Computed values

formula & space group & system & functional & remark & result \\
\hline
LaHf$_2$F$_{11}$ & #72 & for T = 300 K & DFT (r2SCAN) & - & median free path of the heat carriers 1.8 nm; median group velocity of heat-carrying phonons 2.0 km/s; median relaxation time τ of the heat carriers 1.1 ps \\
Cu$_2$ZnSiSe$_2$S$_2$ & #5 & - & DFT (r2SCAN) & signs depend on the cell's orientation & e$_{34}$ -0.06 C/m2; e$_{36}$ -0.05 C/m2 \\
Lu$_6$RuO$_{12}$ & #148 & for T = 300 K & DFT (r2SCAN) & - & frequency at 50% cumulative lattice thermal conductivity for 100 nm grains 56 1/cm; frequency at 90% cumulative lattice thermal conductivity for 100 nm grains 311 1/cm \\
K$_2$B$_{12}$H$_{12}$ & #202 & for T = 300 K & DFT (r2SCAN) & - & phonon frequency below which 50% of the heat is carried 52 1/cm; phonon frequency below which 90% of the heat is carried 97 1/cm \\